First-principles data

At the r2SCAN level, the (105) surface of Ti3Co2 (P4/mmm) shows a WF of 4.14 eV.